With MACE-MPA-0 (machine-learned potential), we obtain for Fe₂AlSi₂ [#164] a shear modulus (Hill average) of 74.01 GPa, a Young's modulus (Hill average) of 195.2 GPa, an elastic constant C11 of 277.2 GPa, an elastic constant C12 of 110.0 GPa, an elastic constant C13 of 112.6 GPa and an elastic constant C33 of 422.2 GPa.
With PET-OMat-S (machine-learned potential), we obtain for Ta₂V₂WMo [#99] a shear modulus (Hill average) of 42.09 GPa, a Young's modulus (Hill average) of 118.2 GPa, an elastic constant C11 of 302.7 GPa, an elastic constant C12 of 154.4 GPa, an elastic constant C13 of 162.8 GPa and an elastic constant C33 of 294.4 GPa.
With EAM (force field), we obtain for PtCo₂Al [#119] a shear modulus (Hill average) of 51.60 GPa, a Young's modulus (Hill average) of 141.0 GPa, an elastic constant C11 of 215.8 GPa, an elastic constant C12 of 160.5 GPa, an elastic constant C13 of 155.0 GPa and an elastic constant C33 of 212.9 GPa.
With PBEsol, we obtain for Hg3S2Se [P31m] a shear modulus (Hill average) of 14.90 GPa, a Young's modulus (Hill average) of 41.08 GPa, an elastic constant C11 of 77.54 GPa, an elastic constant C12 of 49.58 GPa, an elastic constant C13 of 41.26 GPa and an elastic constant C33 of 89.46 GPa.